Calculated properties

RPBE//r²SCAN+rVV10 predicts that the etch step *AlCl + HCl(g) → *AlCl-Cl + H (on 1 Cl) (HCl splitting its H-Cl bond; once the site has reacted with 1 HCl) on amorphous Al₂O₃ with no adsorbates or capping groups (initial-state d(Al–O) = 1.71, 1.79, 1.82 Å, d(Al–Cl) = 2.11 Å, 1.11 nm² surface cell) (remark: not checked against measurements; one patch of a glass that a learned potential made) has an energy change on adsorption of the intact reactant (negative if bound) of -0.14 eV. DD-RSH-CAM predicts that a Fe dopant on an Al site in ordered In₀.₂₅Al₀.₇₅As (P4̄3m) (atomically ordered alloy) (remark: this method missed its lab check on levels) has a full width at half maximum of the emission band at 300 K for electron capture at charge 0 of 0.21 eV.